Simulation summary

When HgZnO2 (space group #166) (bands: hse06, direction: slowest, kelvin: 600, field: 100, length: 50) is calculated with ensemble Monte Carlo (on r²SCAN's valleys corrected by HSE06) (remark: with imaginary phonons left out), the maximum drift velocity of electrons at 600 K, in the slowest direction is 0.88 10⁷ cm/s, the field at which electrons reach 90% of their maximum velocity at 600 K, in the slowest direction is 280 kV/cm, the fall of the electrons' velocity between the field of its maximum and twice that field at 600 K, in the slowest direction is 15 %, the drift velocity of electrons at 100 kV/cm and 600 K, in the slowest direction is 0.37 10⁷ cm/s, the mean energy of electrons at 100 kV/cm and 600 K, in the slowest direction is 0.10 eV and the mean velocity of electrons over their first 50 nm at 100 kV/cm and 600 K, in the slowest direction is 0.36 10⁷ cm/s.